r2SCAN+rVV10 predicts that SiH3(NMe2) adsorbed on Si(111), with one OH on each top Si atom (coverage 0.87 per nm², intact) (remark: an idealized termination) has a net Bader charge on the adsorbate of 0.07 e and a vacuum level shift on adsorption of -0.26 eV.

r2SCAN+rVV10 predicts that Zr(NEtMe)4 adsorbed on bare Si0.5Ge0.5(100), with buckled dimers (p(2×2)) (coverage 0.41 × 10¹⁴ cm⁻², molecular state) (remark: partly dissociated, with a bond stretched by over 18%; one random arrangement of the alloy) has a net Bader charge on the adsorbate of -0.32 e and a vacuum level shift on adsorption of -0.97 eV.

rev-vdW-DF2 predicts that Rh(acac)(CO)2 adsorbed on Rh(211) precovered with 7.3 CO per nm² (1.78 nm² cell, acac: acetylacetonate) has a net Bader charge on the adsorbate of -0.12 e, a work function change on adsorption of -0.69 eV and a highest harmonic wavenumber of the adsorbate of 3080 cm-1.

rev-vdW-DF2 predicts that adsorbed CF<sub>3</sub>CO on Ir(100) has a net Bader charge on the adsorbate of -0.74 e, a work function change on adsorption (one adsorbate per 1.19 nm²) of 0.29 eV and a highest harmonic wavenumber of the adsorbate of 1175 cm-1.

r2SCAN+rVV10 gives HfCp(NMe2)3 adsorbed on bare InP(110) (coverage 0.68 × 10¹⁴ cm⁻², molecular state) a net Bader charge on the adsorbate of 0.09 e and a vacuum level shift on adsorption of -1.14 eV.

rev-vdW-DF2 gives Al(CH3) adsorbed on Al/Co-terminated CoAl(110) precovered with 7.7 Al(CH3) per nm² (0.91 nm² cell) a net Bader charge on the adsorbate of 0.98 e, a work function change on adsorption of -0.01 eV and a highest harmonic wavenumber of the adsorbate of 3060 cm-1.

rev-vdW-DF2 predicts that a SiHI<sub>2</sub> adsorbate on Si-terminated TaSi<sub>2</sub>(10-12) bearing 6.5 I atoms nm⁻² (1.53 nm² surface supercell) (remark: the surface itself rearranges; the layer rearranges into a higher form than its reference, and a lower one may exist; the search may have missed a lower arrangement of the layer) has a net Bader charge on the adsorbate of -0.10 e, a work function change on adsorption of -0.05 eV and a highest harmonic wavenumber of the adsorbate of 2108 cm-1.

r2SCAN+rVV10 gives GaMe3 adsorbed on hydroxylated monoclinic ZrO2(001), with 7.5 bridging OH per nm² (coverage 0.93 × 10¹⁴ cm⁻², molecular state) a net Bader charge on the adsorbate of -0.04 e and a vacuum level shift on adsorption of 0.25 eV.